First-principles data

| Compound | Symmetry | Case | Method | Lowest photon energy hν with α ≥ 10 μm⁻¹ [eV] | R at 589 nm [%] | Index of refraction at 589 nm | Optical constant k at λ = 589 nm | Index of refraction at 193 nm | Optical constant k at λ = 193 nm | lab value |
|---|---|---|---|---|---|---|---|---|---|---|
| potassium hexabromotitanate(IV) | I4/m, #87 | - | DFT-r2SCAN | 2.114 | 25.62 | 2.979 | 0.433 | 1.416 | 0.376 | - |
| Ca$_2$HgSn | Fm$\bar{3}$m, #225 | - | DFT (LDA) | 0.295 | 59.45 | 2.160 | 3.365 | 0.881 | 1.271 | - |
| Pb$_4$O$_2$TeSe | Amm2, #38 | - | DFT-PBEsol | 1.234 | 45.25 | 4.085 | 1.997 | 1.074 | 1.736 | - |
| MgV$_2$O$_5$ | Cmcm, #63 | - | DFT-r2SCAN | 3.196 | 15.34 | 2.281 | 0.104 | 2.229 | 1.342 | - |
| MgLa2ZrO6 | R-3 | +1.5% biaxial strain in the (0001) plane | DFT-r2SCAN | 5.103 | 13.60 | 2.168 | 0.000 | 2.427 | 1.016 | - |
| Bi$_2$PS$_2$ | C2/m, #12 | - | DFT-r2SCAN | 1.770 | 40.49 | 4.338 | 0.815 | 0.992 | 2.144 | - |
| CdZrSi$_2$O$_7$ | C2, #5 | - | LAK | 5.386 | 8.491 | 1.822 | 0.000 | 1.911 | 0.751 | - |
| HfSi$_3$C$_4$ | Amm2, #38 | Pm order | DFT-r2SCAN | 2.995 | 28.66 | 3.304 | 0.026 | 2.774 | 2.020 | - |
| MgZnGa2Al2O8 | Imm2 | -1% biaxial strain in the (001) plane | DFT-r2SCAN | 5.422 | 8.442 | 1.819 | 0.000 | 2.039 | 0.264 | - |
| GaAlSTeSe | P1, #1 | -1.5% biaxial strain in the (100) plane | DFT-HSE06 | 3.374 | 21.11 | 2.700 | 0.000 | 2.492 | 2.260 | - |
| Pb$_5$SiO$_8$ | P$\bar{1}$, #2 | - | LAK | 2.960 | 19.68 | 2.595 | 0.000 | 1.709 | 1.411 | - |
| wurtzite-stannite copper zinc tin sulphide | - | - | M08-HX | 4.599 | 15.47 | 2.296 | 0.000 | 2.608 | 0.771 | Cu2ZnSnS4 (I-4): refractive index 2.817 (at 590.4 nm, 300 K, spectroscopic ellipsometry) |